Q: What does rev-vdW-DF2 give for PbCuO2 (space group P4/nmm) (+1.6% biaxial strain in the (001) plane, other dimensions held)?
A: The mean distance to the nearest neighbour is 2.077 Å, the shortest distance from Pb to its first shell of neighbours is 2.331 Å and the longest distance from Pb to its first shell of neighbours is 2.331 Å.

Q: What does PBEsol give for InP ([110], [001] shear strain component = +3.6%)?
A: The mean distance to the nearest neighbour is 2.529 Å, the shortest distance from In to its first shell of neighbours is 2.529 Å and the longest distance from In to its first shell of neighbours is 2.556 Å.

Q: What does PBE give for HfWO5 (space group #31) (in the TiWO5 lattice)?
A: The mean distance to the nearest neighbour is 1.869 Å and the mean distance from the Hf site to its first shell of neighbours is 1.964 Å.

Task: estimate the PBE+D3(BJ) result for MgBrI (space group #156) (+1.6% axial strain along [11-20] at fixed cross-section).
Answer: mean distance to the nearest neighbour 2.764 Å, shortest distance from I to its first shell of neighbours 2.875 Å and longest distance from I to its first shell of neighbours 2.892 Å

Task: estimate the PBE result for PbSb (space group #225) (in the PbBi lattice).
Answer: mean distance to the nearest neighbour 3.268 Å and mean distance from the Sb site to its 6 nearest neighbours 3.268 Å

Task: estimate the PBE result for ScGaAlN3 (space group P3m1) (on the lattice of ScInAlN3).
Answer: mean distance to the nearest neighbour 2.195 Å and mean distance from the Ga site to its 6 nearest neighbours 2.231 Å

Task: estimate the PBE result for SrTiO3 (space group #221) (in the SrHfO3 lattice).
Answer: mean distance to the nearest neighbour 2.241 Å and mean distance from the Ti site to its 6 nearest neighbours 2.069 Å

Task: estimate the PBEsol result for LiBiO3 (space group #148) (in the LiNbO3 lattice).
Answer: mean distance to the nearest neighbour 2.000 Å and mean distance from the Bi site to its 6 nearest neighbours 2.099 Å

Q: What does PBEsol give for NaTiS2 (space group #166) (in the NaCrS2 lattice)?
A: The mean distance to the nearest neighbour is 2.534 Å and the mean distance from the Ti site to its 6 nearest neighbours is 2.466 Å.

Task: estimate the PBE result for CuPt-ordered InGaSb2 (space group R3m) (-2.4% biaxial strain in the (0001) plane, other dimensions held).
Answer: mean distance to the nearest neighbour 2.697 Å, shortest distance from Sb to its first shell of neighbours 2.661 Å and longest distance from Sb to its first shell of neighbours 2.827 Å

Task: estimate the rVV10 result for PbWS2Se2 (space group Cm) (on the lattice of SnWS2Se2).
Answer: mean distance to the nearest neighbour 2.510 Å and mean distance from the Pb site to its 6 nearest neighbours 2.867 Å

Task: estimate the PBEsol result for ordered HgS0.5Te0.5 (space group #156) ((0001) biaxial strain, ε∥ = +1%, ε⊥ = 0).
Answer: mean distance to the nearest neighbour 2.634 Å, shortest distance from Te to its first shell of neighbours 2.787 Å and longest distance from Te to its first shell of neighbours 2.831 Å

Task: estimate the PBEsol result for a 2D sheet of CrTe2 (-0.8% uniaxial strain along the shortest lattice vector).
Answer: mean distance to the nearest neighbour 2.655 Å, height between the outermost atoms 3.304 Å, shortest distance from Te to its first shell of neighbours 2.655 Å, longest distance from Te to its first shell of neighbours 2.661 Å and transverse strain in the plane 0.359 %

Q: What does PBEsol give for a 2D sheet of PbTl2GeTe2 (+2.4% uniaxial strain along the shortest lattice vector)?
A: The mean distance to the nearest neighbour is 2.787 Å, the height between the outermost atoms is 9.133 Å, the shortest distance from Tl to its first shell of neighbours is 2.659 Å, the longest distance from Tl to its first shell of neighbours is 2.916 Å and the transverse strain in the plane is -0.759 %.

Task: estimate the PBEsol result for gamma-TiCu (space group #129) ((110) biaxial strain, ε∥ = +1.5%, ε⊥ = 0).
Answer: mean distance to the nearest neighbour 2.576 Å, shortest distance from Ti to its first shell of neighbours 2.619 Å and longest distance from Ti to its first shell of neighbours 3.176 Å

Q: What does LDA give for TiSiO4 (space group P-6m2) (+3% uniaxial strain along [1-100], other dimensions held)?
A: The mean distance to the nearest neighbour is 1.667 Å, the shortest distance from Ti to its first shell of neighbours is 1.800 Å and the longest distance from Ti to its first shell of neighbours is 1.814 Å.

Task: estimate the PBEsol result for Sc2YN3 (space group #164) (in the Sc2InN3 lattice).
Answer: mean distance to the nearest neighbour 2.252 Å and mean distance from the Y site to its 6 nearest neighbours 2.332 Å

Q: What does PBEsol give for K3Ca2SbO6 (space group #70) ([001], [010] shear strain component = +1.12%)?
A: The mean distance to the nearest neighbour is 2.242 Å, the shortest distance from K to its first shell of neighbours is 2.596 Å and the longest distance from K to its first shell of neighbours is 2.850 Å.

Task: estimate the r2SCAN result for ordered HfTa0.5Nb0.5C2 (space group #12) ([010], [100] shear strain component = +3.38%).
Answer: mean distance to the nearest neighbour 2.233 Å, shortest distance from Ta to its first shell of neighbours 2.215 Å and longest distance from Ta to its first shell of neighbours 2.272 Å

Task: estimate the rev-vdW-DF2 result for HgGeS2 (space group P-6m2) (on the lattice of HgSnS2).
Answer: mean distance to the nearest neighbour 2.526 Å and mean distance from the Ge site to its 3 nearest neighbours 2.591 Å

Task: estimate the PBEsol result for half-Heusler ZrCoBi (+1.5% axial strain along [110] at fixed cross-section).
Answer: mean distance to the nearest neighbour 2.659 Å, shortest distance from Bi to its first shell of neighbours 2.665 Å and longest distance from Bi to its first shell of neighbours 2.680 Å

Task: estimate the PBE result for B20 NiSi (+4.5% axial strain along [110] at fixed cross-section).
Answer: mean distance to the nearest neighbour 2.392 Å, shortest distance from Si to its first shell of neighbours 2.371 Å and longest distance from Si to its first shell of neighbours 2.511 Å

Q: What does PBEsol give for TaW2N3 (space group #164) (in the TaNb2N3 lattice)?
A: The mean distance to the nearest neighbour is 2.172 Å and the mean distance from the W site to its 6 nearest neighbours is 2.196 Å.

Task: estimate the PBE result for rock-salt InN (in the HfN lattice).
Answer: mean distance to the nearest neighbour 2.267 Å and mean distance from the In site to its 6 nearest neighbours 2.267 Å

Q: What does PBE+D3(BJ) give for MoSSe (space group P-6m2) (-2.4% uniaxial strain along [1-100], other dimensions held)?
A: The mean distance to the nearest neighbour is 2.446 Å, the shortest distance from Se to its first shell of neighbours is 2.499 Å and the longest distance from Se to its first shell of neighbours is 2.513 Å.

Task: estimate the PBE result for MnRh6Co (space group #187) (-3.6% axial strain along [1-100] at fixed cross-section).
Answer: mean distance to the nearest neighbour 2.610 Å, shortest distance from Mn to its first shell of neighbours 2.627 Å and longest distance from Mn to its first shell of neighbours 2.701 Å

Task: estimate the PBEsol result for CrFeB8 (space group #10) ((001) biaxial strain, ε∥ = +2.4%, ε⊥ = 0).
Answer: mean distance to the nearest neighbour 1.782 Å, shortest distance from B to its first shell of neighbours 1.709 Å and longest distance from B to its first shell of neighbours 2.280 Å

Task: estimate the r2SCAN result for ZrNb2N3 (space group #71) ((001) biaxial strain, ε∥ = +2%, ε⊥ = 0).
Answer: mean distance to the nearest neighbour 2.230 Å, shortest distance from Zr to its first shell of neighbours 2.233 Å and longest distance from Zr to its first shell of neighbours 2.264 Å

Q: What does PBE give for YTiO3 (space group #221) (in the YAlO3 lattice)?
A: The mean distance to the nearest neighbour is 2.013 Å and the mean distance from the Ti site to its 6 nearest neighbours is 1.859 Å.

Q: What does PBE give for a 2D sheet of ZrS2 (-0.75% uniaxial strain along the shortest lattice vector)?
A: The mean distance to the nearest neighbour is 2.569 Å, the height between the outermost atoms is 2.910 Å, the shortest distance from Zr to its first shell of neighbours is 2.569 Å, the longest distance from Zr to its first shell of neighbours is 2.576 Å and the transverse strain in the plane is 0.145 %.

Task: estimate the PBEsol result for MnFe2Ni9 (space group #164) ((0001) biaxial strain, ε∥ = +1.5%, ε⊥ = 0).
Answer: mean distance to the nearest neighbour 2.474 Å, shortest distance from Fe to its first shell of neighbours 2.476 Å and longest distance from Fe to its first shell of neighbours 2.508 Å

Task: estimate the PBE result for Sr2PdO3 (space group #71) ((001) biaxial strain, ε∥ = +3.6%, ε⊥ = 0).
Answer: mean distance to the nearest neighbour 2.210 Å, shortest distance from Sr to its first shell of neighbours 2.486 Å and longest distance from Sr to its first shell of neighbours 2.801 Å